Computed values

r²SCAN run on cubic GaCu₄Sc (space group F-43m, #216) finished: interband ε2 (0.5 eV) = 0.09, interband ε2 (0.75 eV) = 7.4, interband ε2 (1 eV) = 41, interband ε2 (1.25 eV) = 101, interband ε2 (1.5 eV) = 78, interband ε2 (2 eV) = 31
r²SCAN+rVV10 run on trigonal CrTeSe (space group P3m1, #156) finished: interband ε2 (3 eV) = 8.8, interband ε2 (5 eV) = 6.9
r²SCAN run on tetragonal Al₉Fe₄TbSi₆ (space group P4₂/nmc, #137) finished: interband ε2 (3 eV) = 26, interband ε2 (5 eV) = 16
r²SCAN+rVV10 run on tetragonal Bi₂Sc₂Ba₂As (space group I4/mmm, #139) finished: interband ε2 (0.5 eV) = 21, interband ε2 (0.75 eV) = 7.9, interband ε2 (1 eV) = 6.7, interband ε2 (1.25 eV) = 9.4, interband ε2 (1.5 eV) = 7.8, interband ε2 (2 eV) = 12
r²SCAN run on VFe2Ru (space group F-43m) finished: interband ε2 (3 eV) = 36, interband ε2 (5 eV) = 8.9
r²SCAN run on tetragonal Sn₄AgCu₃La₂ (space group P-4m2, #115) finished: interband ε2 (0.5 eV) = 68, interband ε2 (0.75 eV) = 31, interband ε2 (1 eV) = 19, interband ε2 (1.25 eV) = 19, interband ε2 (1.5 eV) = 17, interband ε2 (2 eV) = 19
r²SCAN run on rhombohedral NiCo₃Ti₄ (space group R-3m, #166) finished: interband ε2 (3 eV) = 25, interband ε2 (5 eV) = 9.8
r²SCAN run on PrRu4P12 (space group Im-3) finished: interband ε2 (0.5 eV) = 8.6, interband ε2 (0.75 eV) = 13, interband ε2 (1 eV) = 6.0, interband ε2 (1.25 eV) = 5.0, interband ε2 (1.5 eV) = 4.3, interband ε2 (2 eV) = 11
r²SCAN run on hexagonal CuIrRhMg₃Y₃ (space group P-6, #174) finished: interband ε2 (0.5 eV) = 89, interband ε2 (0.75 eV) = 50, interband ε2 (1 eV) = 40, interband ε2 (1.25 eV) = 38, interband ε2 (1.5 eV) = 24, interband ε2 (2 eV) = 19
r²SCAN run on tetragonal Ga₃Pd₄MgCa₂ (space group P-4m2, #115) finished: interband ε2 (3 eV) = 5.5, interband ε2 (5 eV) = 4.9
r²SCAN run on orthorhombic Pt₂Ni₃Ti₃ (space group Pmmm, #47) finished: interband ε2 (0.5 eV) = 40, interband ε2 (0.75 eV) = 43, interband ε2 (1 eV) = 43, interband ε2 (1.25 eV) = 42, interband ε2 (1.5 eV) = 33, interband ε2 (2 eV) = 32
r²SCAN run on SrPd2Zn3 (space group Cmcm) finished: interband ε2 (3 eV) = 7.4, interband ε2 (5 eV) = 4.4